Crystal	Case	Theory	Remark	Initial-state O 1s core-level shift (CLS) from the mean O binding energy in the defect-free film [eV]	ΔEB(O 1s, initial state) with respect to the same site in the defect-free cell [eV]
non-crystalline In–Ga–Zn oxide with [In]:[Ga]:[Zn] = 3:1:1	O atom (bonded to 2 In and 1 Ga; 3.82 Å from the defect) at interstitial H (charge -1; as H on metal; nearest metals Zn at 1.6 Å, In at 1.9 Å, In at 3.0 Å, In at 3.4 Å and In at 3.5 Å)	r2SCAN	not checked against measurements; a learned potential made the glass; usually not the lowest form at this charge; without the cell's charged background, about 0.2 eV higher per unit of positive charge; with the core hole its sign may differ	-0.25	-0.23